Simulation summary

Bi2Cu(SeO3)4 (space group P21/c); DFT-r2SCAN; first-order pressure coefficient of the electronic gap 12.4 meV/GPa; calculated bandgap volume deformation potential αV -0.42 eV; calculated hydrostatic deformation potential of the lowest direct gap (dE/d ln V) -0.86 eV; volume dependence of the magnetic moment, ∂ln m/∂ln V 0.11; B 33.9 GPa
Cs₄Pm₃YS₈ (space group R3̄m, no. 166); r2SCAN+rVV10; energy spacing of the two uppermost valence bands 0.00 eV
NaCaMnCl₅ (space group C2/c, no. 15); r2SCAN+U+rVV10 shifted to the HSE06 gap; long-wavelength index of refraction 1.65; optical dielectric constant 2.72; refractive index at a wavelength of 589 nm 1.67; zero-frequency electronic birefringence Δn(0) 0.011; 589 nm birefringence 0.012; νd 42
WRu₂Pt₄ (space group C2/m, no. 12), 99Ru Mössbauer spectrum; DFT-r2SCAN; chemical isomer shift of Ru relative to ruthenium metal -0.22 mm/s; Ru quadrupole interaction eQV_zz 0.14 mm/s; Ru-site Vzz 1.83 ×10²¹ V/m²; asymmetry parameter of the electric field gradient at Ru 0.45
C10H8CdN2O2S2 (space group P21/c); r2SCAN+rVV10; N-site Vzz 5.27 ×10²¹ V/m²; asymmetry parameter of the electric field gradient at N 0.79; magnitude of CQ(N) 2.61 MHz; N NQR frequency ν_NQR (highest line) 2.47 MHz; Cd-site Vzz -16.5 ×10²¹ V/m²; asymmetry parameter of the electric field gradient at Cd 0.40
LaGd₂Mg₃CdIn₂ (space group Amm2, no. 38); DFT-r2SCAN; mean Bader charge on lanthanum atoms 1.26 e; mean Bader charge on gadolinium atoms 1.32 e; mean Bader charge on magnesium atoms 1.24 e; mean Bader charge on cadmium atoms -2.84 e; mean Bader charge on indium atoms -2.38 e
Zn₁₁GaSn (space group C2/m, no. 12); DFT-r2SCAN; ρ × λ (worst axis) 12.7 ×10⁻¹⁶ Ω m²
Ba2Ag2Au15 (space group R-3m); DFT-r2SCAN; calculated energy gap including spin-orbit interaction 0.00 eV
CaSn2Bi (space group P4/mmm); r2SCAN+rVV10; bulk modulus 50 GPa
CsC₂N₇O₆ (space group P1̄, no. 2); DFT-r2SCAN; elastic stiffness constant C11 11.7 GPa; elastic stiffness constant C12 6.3 GPa; elastic stiffness constant C13 6.4 GPa; elastic stiffness constant C22 17.6 GPa; elastic stiffness constant C23 3.0 GPa; elastic stiffness constant C33 22.0 GPa
YSn (space group Cmcm, no. 63); DFT-r2SCAN; L* (CIELAB colour) 72; CIELAB a* 2; b* -2; CIELAB chroma C* 3
Sr3Pt2Sn2 (space group Pbcm); DFT-r2SCAN; density of states at the Fermi energy 0.36 per eV per atom
TlRuOCl4 (space group C2/m); r2SCAN+rVV10; atomic volume 21.1 Å^3/atom
LiRaH3 (space group Pm-3m); DFT-r2SCAN; r2SCAN band gap without spin-orbit coupling 3.05 eV
MgSc₅Se₈ (space group F4̄3m, no. 216); r2SCAN+rVV10; volume-normalized absorption cross section of a small nanosphere in water (400–700 nm) 2.5 μm²/μm³; volume-normalized absorption cross section of a small nanosphere in water (700–1350 nm) 1.3 μm²/μm³
LaPS (space group Pnma, no. 62); DFT-r2SCAN; formation enthalpy -1.84 eV per atom
KAlGeSe3 (space group P21/m); r2SCAN+rVV10; energy above the convex hull 71 meV/atom; E_coh per atom 3.71 eV per atom; volumetric mass density 4.12 g/cm3
TbErAg₂S₄ (space group Cmm2, no. 35); DFT-r2SCAN; atomic volume 21.7 Å^3/atom
Sc₆PtP₂Se₃ (space group C2/m, no. 12); DFT-r2SCAN; unscreened Drude plasma energy 2.73 eV; minimum unscreened plasma energy over polarizations 2.15 eV; energy of the lowest-lying plasmon 1.55 eV; above-plasmon transparency window width 0.00 eV; total solar absorptance of an opaque surface 58 %; VLT (10 nm film) 54 %
SrCa₂Zn₆ (space group P6/mmm, no. 191); DFT-r2SCAN; ε1 at 633 nm -14; ε″(633 nm) 6.6
V₁₂FeSi₃ (space group Pmmm, no. 47); DFT-r2SCAN; occupation n_3d per V atom 4.0; EF-referenced center of mass of the occupied V 3d partial DOS -1.67 eV; occupation n_3d per Fe atom 6.8; EF-referenced center of mass of the occupied Fe 3d partial DOS -2.32 eV; occupation n_3p per Si atom 3.2; EF-referenced center of mass of the occupied Si 3p partial DOS -3.66 eV
Ba₂Cd₂As₃ (space group C2/m, no. 12); r2SCAN+rVV10 shifted to the HSE06 gap; refractive index at 589 nm in a direction 63° from the a axis 3.56; refractive index nb at 589 nm 3.87; refractive index (589 nm, 27° from c) 3.95
K₂CrS₃ (space group C2/c, no. 15); r2SCAN+rVV10; NN Cr–S separation 2.17 Å; NN K–S separation 3.11 Å
η-Mo₄Co₂C; DFT-r2SCAN; NN Mo–C separation 2.12 Å; NN Mo–Co separation 2.42 Å
Fr₅AgPoO₂ (space group P4/mmm, no. 123); r2SCAN+rVV10 shifted to the HSE06 gap; long-wavelength index of refraction 2.02; optical dielectric constant 4.07; refractive index at a wavelength of 589 nm 2.17; zero-frequency electronic birefringence Δn(0) 0.065; 589 nm birefringence 0.085; threshold energy for direct absorption of 1 per micrometer 2.57 eV
YInSnCl₆ (space group P312, no. 149); r2SCAN + spin-orbit coupling; VB spin splitting 5 meV; k-linear spin-splitting coefficient of the valence band 0.06 eV Å; CB spin splitting 220 meV
CsV₂SbO₈ (space group P2₁/c, no. 14); DFT-r2SCAN; formation enthalpy -2.26 eV per atom
HfTi₂Ag (space group P4/mmm, no. 123); DFT-r2SCAN; ρ × λ (worst axis) 33.1 ×10⁻¹⁶ Ω m²
Ca₃GaAs₃ (space group Cmce, no. 64); r2SCAN + spin-orbit coupling; valence-band spin-orbit splitting ΔSO 0.27 eV; VB spin splitting 0.00 meV; k-linear spin-splitting coefficient of the valence band 0.00 eV Å; CB spin splitting 0.00 meV; linear spin-splitting coefficient of the conduction band 0.00 eV Å
SrPd2Al2 (space group P4/nmm); DFT-r2SCAN; density of states at the Fermi energy 0.49 per eV per atom
Cu₂Cr₃TiS₈ (space group R3̄m, no. 166); DFT-r2SCAN; occupation n_3p per S atom 4.7; EF-referenced center of mass of the occupied S 3p partial DOS -3.41 eV
BiFeSbO₆ (space group P3̄, no. 147); r2SCAN+U; occupation n_5s per Sb atom 0.7; antimony 5s band centre (filled states only, valence band top at zero) -8.12 eV; occupation n_5p per Sb atom 1.0; antimony 5p band centre (filled states only, valence band top at zero) -4.90 eV; occupation n_2p per O atom 5.0; oxygen 2p band centre (filled states only, valence band top at zero) -2.88 eV